Task: estimate the PET-OMat-S (machine-learned potential) result for the (110) surface of rock-salt SrTe (Fm-3m) (9.4 Å film).
Answer: surface energy γ 0.54 J/m²

Q: What does DFT (PBE) give for NbNa2SbO6 (No. 146)?
A: The S-wave velocity of the polycrystalline material is 2.837 km s⁻¹ and the ΘD (elastic) is 395.9 K.